First-principles data

1. RbMgSbCl₆ [P312, no. 149]: HSE calculated band gap Eg 4.32 eV
2. FeRuGa₆ [Pmn2₁, no. 31]: HSE calculated band gap Eg 0.80 eV
3. SnGe₃Se₂STe [Pm, no. 6]: HSEsol calculated band gap Eg 0.76 eV
4. Mo₂RuNi [I4/mmm, no. 139]: GGA-PBEsol calculated band gap Eg 0.00 eV